amorphous InGaZnO4 surface with OH at an areal density of 6.9 nm⁻², C atom (in C10H14InO4; bonded to H and 2 C; one of 2 alike) of the adsorbed product of the step O-H* + In(acac)3 → O-In(acac)2* + Hacac, surface concentration Γ = 0.86 nm⁻² by r²SCAN on r²SCAN+rVV10 geometries (remark: one small patch, and a learned potential made the glass; the surface is metastable, as it has a lower form; the product may have lower forms) -> Bader atomic charge q(C) in the electronic ground state -0.04 e, Bader charge of C with the core hole (hole charge included) -1.29 e, adsorbate's uptake of Bader electrons in response to core ionisation (overstates the charge transfer) 0.13, initial-state C 1s CLS range over like atoms (max − min) 0.21 eV
adsorbate-free Ge(100) with buckled Ge-Ge dimers in a p(2×2) arrangement, C atom (in C2H5Zn; bonded to 3 H and C) of reacted ZnEt2 (split into C2H5Zn (on Ge) and C2H5 (on Ge)), surface concentration Γ = 0.78 nm⁻² by r²SCAN on r²SCAN+rVV10 geometries (remark: other products may be lower) -> Bader atomic charge q(C) in the electronic ground state -0.02 e, Bader charge of C with the core hole (hole charge included) -1.07 e, adsorbate's uptake of Bader electrons in response to core ionisation (overstates the charge transfer) 0.22
α-cristobalite SiO2(101) with 4.9 Q³ silanols/nm², C atom (in a molecule with no bond to the surface; bonded to 3 H and C; one of 4 alike) of intact adsorbed Si(OEt)4, surface concentration Γ = 0.61 nm⁻² by r²SCAN on r²SCAN+rVV10 geometries -> Bader atomic charge q(C) in the electronic ground state 0.03 e, Bader charge of C with the core hole (hole charge included) -1.12 e, adsorbate's uptake of Bader electrons in response to core ionisation (overstates the charge transfer) 0.05, initial-state C 1s CLS range over like atoms (max − min) 0.39 eV
Mo(110), with half a layer of O in threefold hollows (2×1), C atom (in C6H16NSi; bonded to 3 H and C; one of 4 alike) of reacted SiH3(NiPr2) (split into C6H16NSi (on O) and H (on Mo)), coverage 0.89 per nm² by r²SCAN on r²SCAN+rVV10 geometries (remark: other products may be lower) -> Bader atomic charge q(C) in the electronic ground state -0.03 e, initial-state C 1s CLS range over like atoms (max − min) 0.09 eV